r2SCAN+rVV10 gives BeTlCl3 [C2/m, no. 12] a hole mass (harmonic mean over directions) of 1.551 m_e. PBEsol+DMFT gives a Nb(Zr) center (13-fold site) in Zr3AgZn2 [P4/mmm, no. 123] (1 out of 12) a largest lasting moment of a d shell in the paramagnet of 0.202 μB and a largest instantaneous moment of a d shell of 1.827 μB. AM05 gives Zn substituting for Sn in Zr5SnSb2 [C2/c] (1 in 4) (remark: doubtful: it includes the strain energy of another functional's geometry) a substitution energy of 0.06 eV. DFT-r2SCAN gives Ag substituting for Al in V3Al [Pm-3n] (25% Ag) a density of states within about 0.4 eV of the Fermi level of 1.207 states/eV per atom, a net spin moment of the cell of 0.000 μB and a largest spin moment on one atom of 0.000 μB. DFT-PBEsol predicts that Ba4TiCoO8 [Cmmm] has a net magnetic moment of 0.07 μB/atom. DFT-r2SCAN gives Mo substituting for V in ZrV2B2 [I4/mmm] (1 in 10) a lattice constant a of 3.430 Å, a lattice constant c of 9.990 Å, a mean distance from the doped site to its 8 nearest neighbours of 2.419 Å and a change in volume per atom of 1.005 %. DFT-r2SCAN predicts that In substituting for Zn in Pd5Zn2Si [Pbam] (1 in 8) has a substitution energy of 0.21 eV. SevenNet-0 (machine-learned potential) predicts that an In(Cd) center (site 1 of 4) in Mg3Cd4S6Se [Cm, no. 8] (1 out of 8) has a substitution energy of -0.04 eV. DFT-HSE06 predicts that the (001) face of AuAsTe [Pnma, no. 62] (8.6-Å-thick slab) has a theoretical band gap of 0.00 eV. HSE12 gives a neutral Pu vacancy in PuAl3 [Pm-3m] (32-atom cell) (remark: not the ground state) a density of states within about 0.4 eV of the Fermi level of 0.347 states/eV per atom, a spin polarisation near the Fermi level of 12.18 %, a net spin moment of the cell of 35.94 μB and a largest spin moment on one atom of 4.750 μB. DFT-r2SCAN gives the (100) face of Mn4GaAl [Cmmm, no. 65] (5.8-Å-thick slab) (remark: doubtful: the reference from which the result counts may be unsound) a surface energy of 0.90 J/m2. TM gives WC-type VN a density of states within about 0.4 eV of the Fermi level of 0.210 states/eV per atom. mTASK gives NaLiCO3 [P63/mmc, no. 194] a theoretical band gap of 7.22 eV. r2SCAN+rVV10 predicts that Sc2FeAu [P4/mmm, no. 123] has a density of states within about 0.4 eV of the Fermi level of 0.487 states/eV per atom. DFT-PBEsol gives Cu substituting for Ni in CoNi2Al4 [R-3m] (1 in 8) a substitution energy of 0.96 eV. rMS-RPBEl gives a Bi(Ta) center in Cu3Au-type TaIr3 (1 out of 8) a density of states within about 0.4 eV of the Fermi level of 0.440 states/eV per atom. DFT-r2SCAN gives the (100) face of CeRu2P2 [I4/mmm, no. 139] (6.0-Å-thick slab) (remark: doubtful: the cell's symmetry or starting geometry may have kept it from a lower structure) a surface energy of 1.85 J/m2. DFT-PBEsol predicts that an Au(Ir) center in LaTa2Ir2 [I4/mmm, no. 139] (1 out of 10) has a density of states within about 0.4 eV of the Fermi level of 0.685 states/eV per atom. AM05 gives a neutral Ta(Hf) center (site 2 of 2) in Hf3Ta2NbC6 [P-3m1, no. 164] (36-atom host supercell) a density of states within about 0.4 eV of the Fermi level of 0.283 states/eV per atom. MVS gives V5Si [Cmmm] a density of states within about 0.2 eV of the Fermi level of 0.773 states/eV per atom. vdW-DF-cx gives the (10-10) face of BaTaSe3 [P63/mmc, no. 194] (18.4-Å-thick slab) (remark: doubtful) a work function of 3.09 eV. LAK gives a neutral O(i) center in TaPd6Al [P4/mmm, no. 123] (32-atom host supercell) a density of states within about 0.4 eV of the Fermi level of 0.264 states/eV per atom. HISS+SOC gives AgAlGeS4 [I-4] a theoretical widest gap near the Fermi level of 3.914 eV and a theoretical gap between filled and empty levels of 3.914 eV. DFT-HSE06 predicts that a neutral Bi vacancy (site 3 of 4) in CdGa4Bi4S [Cm] (30-atom cell) (remark: doubtful) has a net spin moment of the cell of 0.001 μB and a largest spin moment on one atom of 0.000 μB. DFT-r2SCAN gives Ti2Pd2Ag [P4/mbm] a formation energy of -0.39 eV/atom. DFT-PBEsol predicts that a Cu(Pt) center in Ta5VPt2 [P-4m2, no. 115] (1 out of 8) has a density of states within about 0.4 eV of the Fermi level of 1.020 states/eV per atom, a spin polarisation near the Fermi level of 1.50 %, a net spin moment of the cell of 0.709 μB and a largest spin moment on one atom of 0.173 μB. DFT-PBEsol gives Sr2InGa3S8 [P222, no. 16] a volume of 23.5 Å³/atom. PET-OMat-S (machine-learned potential) gives Pd3Te2 [Cmcm, no. 63] a volume of 20.2 Å³/atom. LDA+U predicts that Cs2RbCrF6 [Fm-3m, no. 225] has a largest spin moment on one atom of 2.857 μB. Stillinger-Weber (force field) predicts that Cd2Zn3S3Se2 [Imm2, no. 44] (remark: without LO-TO splitting) has a highest zone-center phonon frequency of 443 cm-1. PET-OMat-S (machine-learned potential) predicts that InGa6P2N2Sb3 [Cm] has a bulk modulus of 62 GPa. DFT-PBEsol predicts that a neutral H(i) center in GaP [R-3m, no. 166] (28-atom cell, P-rich growth conditions) has a formation energy of 1.56 eV.